Computed values

Within DFT (PBEsol), the (0001) surface of Mg2PdAl in P63/mmc (4.3 Å film) is found to have a density of states N(E) averaged over approximately E_F ± 0.2 eV of 0.330 states/eV per atom. Sc3CoIn2 (110) in P4/mmm, tetragonal (film thickness 6.7 Å) was studied in DFT (PBEsol), where its density of states N(E) averaged over approximately E_F ± 0.2 eV equals 1.054 states/eV per atom and its maximum local spin moment equals 0.000 Bohr magnetons. Ba3Lu2O6 (101) in I4/mmm, tetragonal (film thickness 4.2 Å) was studied in WC (remark: doubtful: it includes the strain energy of another functional's geometry), where its surface formation energy equals 0.78 J m⁻². FeN4 in P-1 was studied in DFT (PBEsol), where its net magnetization equals 0.02 μ_B/atom. RuIr2Si2 in P-3m1, trigonal was studied in r2SCAN meta-GGA, where its atomic volume equals 14.0 Å³ per atom. Within PET-OMAD-S (machine-learned potential), NbV2 (10-10) in P6_3/mmc, hexagonal (film thickness 13.1 Å) is found to have a surface formation energy of 2.45 J m⁻². The Sc_Al defect (site 1 of 7) in GaAl7N7As in Pm, monoclinic (substituted fraction x = 1/14) was studied in HSE06 hybrid DFT, where its theoretical largest eigenvalue gap in the neighborhood of the Fermi level equals 0.673 eV and its theoretical electronic gap between occupied and empty levels equals 0.673 eV. Sc3HfC2S2 in P3m1, trigonal was studied in HSE06 hybrid DFT, where its density of states N(E) averaged over approximately E_F ± 0.4 eV equals 0.218 states/eV per atom. Within rev-vdW-DF2, HfWSi in Pnma, orthorhombic is found to have a density of states N(E) averaged over approximately E_F ± 0.4 eV of 0.398 states/eV per atom. Within DFT (PBEsol), Hf2N (001) in Pnnm, orthorhombic (film thickness 4.8 Å) is found to have a density of states N(E) averaged over approximately E_F ± 0.2 eV of 0.848 states/eV per atom. The (11-20) surface of SrAuP in P-6m2 (6.4 Å film) was studied in HSE06 hybrid DFT, where its theoretical electronic band gap equals 0.49 eV. Within DFT (PBEsol), Th2NBiO in I-4m2 is found to have a frequency of the lowest Γ-point optical mode (negative values denote imaginary frequencies) of 68.07 cm^-1. La6NO5 (010) in C2/m, monoclinic (film thickness 10.9 Å) was studied in BEEF-vdW (remark: doubtful: it includes the strain energy of another functional's geometry), where its surface formation energy equals 1.15 J m⁻². Ti4C2PSe in P-6m2, hexagonal was studied in PET-OMAD-S (machine-learned potential), where its atomic volume equals 12.6 Å³ per atom. Rb2NaRuF6 in Fm-3m, cubic was studied in r2SCAN+D3(BJ), where its net magnetization equals 0.10 μ_B/atom. Within DFT-LDA, the (001) surface of Zr5S2 in C2/c (9.6 Å film) is found to have a density of states N(E) averaged over approximately E_F ± 0.2 eV of 1.018 states/eV per atom.